Calculated properties

Q: What does r²SCAN give for Be$_2$Pt$_2$Sr [Fddd]?
A: The volume is 17.4 Å³/atom.

Q: What does r2SCAN+U give for MnTi3Sn2(PO4)6 [R3]?
A: The energy of formation is -2.61 eV/atom.

Q: What does r2SCAN+rVV10 give for ZrTeS2 [P21/m]?
A: The field gradient Vzz (Zr) is 1.90 ×10²¹ V/m², the field gradient's asymmetry (Zr) is 0.36, the quadrupole coupling size (Zr) is 8.10 MHz, the highest NQR line (Zr) is 2.37 MHz, the field gradient Vzz (Te) is 89.1 ×10²¹ V/m² and the field gradient's asymmetry (Te) is 0.02.

Q: What does r2SCAN shifted to the HSE06 gap give for Rb2ZnCl2F2 [I4/mmm]?
A: The refractive index at 589 nm (across c) is 1.60 and the refractive index at 589 nm (along c) is 1.66.

Task: estimate the r2SCAN+rVV10 result for C$_{26}$H$_{28}$CdN$_4$O$_8$ [P$\bar{1}$].
Answer: volume 9.3 Å³/atom

Q: What does r²SCAN give for Ag$_4$Si [P$\bar{4}$2$_1$c]?
A: The unscreened plasma energy of free electrons is 1.62 eV, the plasmonic quality −ε1/ε2 at 633 nm is 0.01, the sunlight absorbed by an opaque piece is 41 %, the daylight through a 10 nm film is 13 %, the width of hyperbolic range is 0.00 eV and the mean interband ε2 from 800 to 2500 nm is 24.

Q: What does r2SCAN+rVV10 give for Bi$_2$Cs$_3$KO$_5$ [Cm]?
A: The energy of formation is -1.50 eV/atom.

Task: estimate the r²SCAN result for HgSr [Pm$\bar{3}$m].
Answer: states at the Fermi level per eV per atom of its element (Sr 4d) 0.69 and states at the Fermi level per eV per atom of its element (Hg 5d) 0.012

Q: What does r2SCAN+rVV10 give for InS$_2$Sn [P$\bar{1}$]?
A: The hole mass (at 17° from [110]) is 0.37 m_e, the hole mass (at 7° from [1−10]) is 0.73 m_e and the hole mass (at 7° from the normal to the ab plane) is 3.7 m_e.

Q: What does r²SCAN give for DyNiAl₄ [Cmcm, orthorhombic] (remark: metallic, and in good metals electrons carry most of the heat)?
A: The bulk over shear modulus is 1.52, the longitudinal sound speed is 5.95 km/s, the transverse sound speed is 3.52 km/s, the mean sound speed is 3.90 km/s, the Debye temperature is 452 K and the minimum lattice thermal conductivity is 1.1 W/(m K).

Q: What does r²SCAN give for AsMgPd$_4$Pt [P4/mmm]?
A: The interband ε2 (0.5 eV) is 23, the interband ε2 (0.75 eV) is 48, the interband ε2 (1 eV) is 33, the interband ε2 (1.25 eV) is 42, the interband ε2 (1.5 eV) is 36 and the interband ε2 (2 eV) is 23.

Q: What does r2SCAN+rVV10 give for Bi$_4$CaLa$_3$ [Pm$\bar{3}$m]?
A: The mean Bader charge (Ca) is 1.40 e, the mean Bader charge (La) is 1.54 e and the mean Bader charge (Bi) is -1.51 e.

Task: estimate the r²SCAN result for Co$_3$P$_2$Tm [Pmmn].
Answer: states at the Fermi level 0.43 per eV per atom

Task: estimate the r2SCAN+U result for F$_8$Mn$_2$Pb [I$\bar{4}$2m].
Answer: magnetisation 0.63 T

Q: What does r²SCAN give for Ba$_3$NaO$_6$Ru [R$\bar{3}$c]?
A: The elastic constant (C11) is 165 GPa, the elastic constant (C12) is 77.1 GPa, the elastic constant (C13) is 52.2 GPa, the elastic constant (C33) is 154 GPa, the elastic constant (C44) is 42.6 GPa and the elastic constant (C14) is -3.3 GPa.

Q: What does r²SCAN give for CuMn2Se2S2 [F-43m]?
A: The net moment is 1.00 μB/atom.